ScTiSn [I4/mmm] / DFT-r2SCAN / formation enthalpy -0.57 eV per atom
LaAl [Cmcm] / DFT-r2SCAN / formation enthalpy -0.47 eV per atom
Cu2ZnSiTeSe3 [Cm] / r²SCAN+rVV10 / formation enthalpy -0.39 eV per atom
monoclinic Bi₈PtGe₇Se₂₀ [Cm, monoclinic] / r²SCAN+rVV10 / formation enthalpy -0.28 eV per atom
AsSe2 [C2/m] / r²SCAN+D4 / formation enthalpy -0.06 eV per atom
tetragonal Sc₁₀Pb₄C₃ [I4/mmm, tetragonal] / DFT-r2SCAN / formation enthalpy -0.80 eV per atom
tetragonal ScMnAl₄ [I4/mmm, tetragonal] / DFT-r2SCAN / formation enthalpy -0.42 eV per atom
orthorhombic Ru₅Si₃ [Pbam, orthorhombic] / DFT-r2SCAN / formation enthalpy -0.46 eV per atom
scheelite-type strontium molybdate(VI) [I4₁/a, tetragonal] / r²SCAN+U / formation enthalpy -2.68 eV per atom [expt.: formation enthalpy -1559 kJ/mol (tetragonal)]
orthorhombic HfGe [Cmcm, orthorhombic] / DFT-r2SCAN / formation enthalpy -0.67 eV per atom
CsHoTe2 [R-3m], no spin / r²SCAN+rVV10 / formation enthalpy -1.65 eV per atom
tetragonal In₃₁CrO₃₂ [I4mm, tetragonal] / DFT-r2SCAN / formation enthalpy -1.55 eV per atom
monoclinic SrGa₂As₂ [P2/m, monoclinic] / DFT-r2SCAN / formation enthalpy -0.79 eV per atom
mullite-type Bi₂Fe₂Al₂O₉ / DFT-r2SCAN / formation enthalpy -2.08 eV per atom
cubic Mg₂₆HgSe₂₇ [Fm3̄m, cubic] / DFT-HSE06 / formation enthalpy -1.35 eV per atom
tetragonal Ti₅Al₃ [I4/mcm, tetragonal] / DFT-r2SCAN / formation enthalpy -0.33 eV per atom
tetragonal Sr₂CaI₆ [P4₂/mnm, tetragonal] / DFT-HSE06 / formation enthalpy -1.84 eV per atom
Li2W2O7 [P-1] / r²SCAN+rVV10 / formation enthalpy -2.40 eV per atom
tetragonal BiCdO₂Br [I4mm, tetragonal] / r²SCAN+rVV10 / formation enthalpy -1.27 eV per atom
tetragonal Al₄Bi₃As [I4̄2m, tetragonal] / r²SCAN+rVV10 / formation enthalpy -0.11 eV per atom
tetragonal BeCdSn₂As₄ [I4̄2m, tetragonal] / DFT-r2SCAN / formation enthalpy -0.21 eV per atom
rhombohedral LiGdTe₂ [R3̄m, rhombohedral] / r²SCAN+rVV10 / formation enthalpy -1.50 eV per atom
monoclinic CdGa₄Sb₄Se [Cm, monoclinic] / r²SCAN+rVV10 / formation enthalpy -0.28 eV per atom
Ag3P11 [Cm] / DFT-r2SCAN / formation enthalpy -0.06 eV per atom
aluminium nitride / HSE06+D3 / formation enthalpy -1.59 eV per atom [expt.: formation enthalpy -318 kJ/mol (hexagonal, 298.15 K)]
rhombohedral CaCoTi(PO₄)₃ [R3c, rhombohedral] / r²SCAN+U / formation enthalpy -2.64 eV per atom
tetragonal Ag₁₆GaAl₈B₇S₃₂ [I4̄, tetragonal] / B3LYP / formation enthalpy -0.69 eV per atom
orthorhombic HfZr₂N₄ [Pnma, orthorhombic] / DFT-r2SCAN / formation enthalpy -1.78 eV per atom
cubic In₁₆CAs₁₅ [I4̄3m, cubic] / r²SCAN+rVV10 / formation enthalpy -0.26 eV per atom
1T-palladium ditelluride / vdW-DF-cx / formation enthalpy -0.34 eV per atom [expt.: formation enthalpy -75.75 kJ/mol (298.15 K, solution calorimetry)]
NaSrAs [P-62m] / DFT-r2SCAN / formation enthalpy -1.07 eV per atom
tetragonal HoPd₂In₇ [I4/mmm, tetragonal] / DFT-r2SCAN / formation enthalpy -0.51 eV per atom